TaRbCl<sub>6</sub> (R-3m) by r2SCAN+rVV10 -> VB1–VB2 splitting 0.44 eV
CsSr2BiO5 (Immm) by DFT-r2SCAN -> VB1–VB2 splitting 0.14 eV
MgCd4S5 (I-4) by r2SCAN+rVV10 -> VB1–VB2 splitting 0.00 eV
C<sub>13</sub>H<sub>18</sub>N<sub>2</sub>O (P2<sub>1</sub>) by r2SCAN+rVV10 -> VB1–VB2 splitting 0.00 eV
CdBaK<sub>2</sub>As<sub>2</sub> (Pmc2<sub>1</sub>) by r2SCAN+rVV10 -> VB1–VB2 splitting 0.07 eV
KScCl4 (Pbcn) by r2SCAN+rVV10 -> VB1–VB2 splitting 0.00 eV
HfNa<sub>8</sub>Sb<sub>4</sub> (Fd-3m) by r2SCAN+rVV10 -> VB1–VB2 splitting 0.00 eV
anticotunnite Na<sub>2</sub>S by DFT-r2SCAN -> VB1–VB2 splitting 0.00 eV
Mo<sub>2</sub>TbKO<sub>8</sub> (Pbcn) by DFT-r2SCAN -> VB1–VB2 splitting 0.00 eV
Cs2PtC2 (P-3m1) by DFT-r2SCAN -> VB1–VB2 splitting 0.00 eV
C<sub>10</sub>H<sub>10</sub>N<sub>2</sub>O<sub>3</sub> (P2<sub>1</sub>) by r2SCAN+rVV10 -> VB1–VB2 splitting 0.00 eV
HfScAgS<sub>4</sub> (Imma) by DFT-r2SCAN -> VB1–VB2 splitting 0.03 eV
Tl2Rh2SnS6 (P-31m) by DFT-r2SCAN -> VB1–VB2 splitting 0.00 eV
PN<sub>4</sub>H<sub>8</sub>Cl (Pbcn) by r2SCAN+rVV10 -> VB1–VB2 splitting 0.00 eV
K<sub>3</sub>CsSb<sub>2</sub>O<sub>5</sub> (Cm) by DFT-r2SCAN -> VB1–VB2 splitting 0.34 eV
SiH (P-3m1) by r2SCAN+rVV10 -> VB1–VB2 splitting 0.00 eV
ordered K<sub>0.5</sub>Li<sub>0.5</sub>MgBr<sub>3</sub> (C2/c) by r2SCAN+rVV10 -> VB1–VB2 splitting 0.00 eV
Al<sub>4</sub>BaAs<sub>2</sub>O<sub>12</sub> (I4/m) by DFT-r2SCAN -> VB1–VB2 splitting 0.29 eV
TaPaLi<sub>2</sub>O<sub>6</sub> (P2<sub>1</sub>/c) by DFT-r2SCAN -> VB1–VB2 splitting 0.00 eV
AlHoF<sub>6</sub> (Fm-3m) by DFT-r2SCAN -> VB1–VB2 splitting 0.00 eV
IrSb<sub>2</sub> (P2<sub>1</sub>/c) by DFT-r2SCAN -> VB1–VB2 splitting 0.47 eV
K$_2$ZnP$_4$O$_{12}$ (Cc) by DFT-r2SCAN -> VB1–VB2 splitting 0.00 eV
Ba<sub>4</sub>AsCl<sub>5</sub> (Immm) by r2SCAN+rVV10 -> VB1–VB2 splitting 0.10 eV
Rb3Al2H9 (P63/mmc) by DFT-r2SCAN -> VB1–VB2 splitting 0.00 eV
Bi<sub>2</sub>Ag<sub>2</sub>O<sub>2</sub>SeS (P4mm) by DFT-r2SCAN -> VB1–VB2 splitting 0.60 eV
PdFr<sub>2</sub>I<sub>2</sub>Cl<sub>4</sub> (I4/mmm) by r2SCAN+rVV10 -> VB1–VB2 splitting 0.00 eV
AgPdSbO4 (Imma) by DFT-r2SCAN -> VB1–VB2 splitting 0.41 eV
Rb(NH3)2Cl (Ibam) by r2SCAN+rVV10 -> VB1–VB2 splitting 0.28 eV
AlCuCOCl<sub>4</sub> (P-1) by r2SCAN+rVV10 -> VB1–VB2 splitting 0.00 eV
C<sub>4</sub>H<sub>2</sub>OS<sub>4</sub> (P2<sub>1</sub>/c) by r2SCAN+rVV10 -> VB1–VB2 splitting 0.00 eV
Ba2NBr (R-3m) by r2SCAN+rVV10 -> VB1–VB2 splitting 0.24 eV
RbKAgP (P21/m) by r2SCAN+rVV10 -> VB1–VB2 splitting 0.16 eV